Simulation summary

| Formula | Symmetry | Case | Method | Remark | Isotropic ¹⁹³Ir hyperfine coupling a [MHz] |
|---|---|---|---|---|---|
| wurtzite ZnO | P63mc | Ir on Zn's site, charge 0, spin 3/2, about C3v symmetry, nucleus: Ir with 4 O at 2.13 to 2.15 Å, part of the defect and with the most spin | HSE06 | transition-metal guests' couplings missed their lab check; much of the isotropic part may be the PAW potential's error; the PAW potential made test molecules' isotropic parts too large; the orbital term is left out, and may be large; the isotropic part lacks core polarization; in a test radical the isotropic part was over 25% off the all-electron value | -95.0 |
| w-aluminum nitride | - | Ir replacing Al, charge -2, spin 1, about C3v symmetry, nucleus: Ir with 4 N at 2.03 to 2.25 Å, part of the defect and with the most spin | DD-PBE0 on HSE06 geometries | transition-metal guests' couplings missed their lab check; much of the isotropic part may be the PAW potential's error; the PAW potential made test molecules' isotropic parts too large; the orbital term is left out, and may be large; the isotropic part lacks core polarization | -51.9 |
| alpha-alumina | - | Ir replacing Al, charge +2, spin 1, about C1 symmetry, nucleus: Ir with 6 O at 1.87 to 1.98 Å, part of the defect and with the most spin | HSE06 | transition-metal guests' couplings missed their lab check; much of the isotropic part may be the PAW potential's error; the PAW potential made test molecules' isotropic parts too large; the orbital term is left out, and may be large; the isotropic part lacks core polarization; in a test radical the isotropic part was over 25% off the all-electron value | -77.3 |
| 4H-silicon carbide | #186 | Ir replacing Si, 4H polytype, charge -1, spin 1, on the hexagonal site of Si, about Cs symmetry, nucleus: Ir with 4 C at 2.01 to 2.08 Å, part of the defect and with the most spin | DD-PBE0 on HSE06 geometries | transition-metal guests' couplings missed their lab check; the ground state is unsure; much of the isotropic part may be the PAW potential's error; the PAW potential made test molecules' isotropic parts too large; the orbital term is left out, and may be large; the isotropic part lacks core polarization | -26.3 |